DFT results

vdW-DF3-opt2 gives AlSiO3 (space group P-31m, #162) a computed minimum direct band gap of 5.570 eV.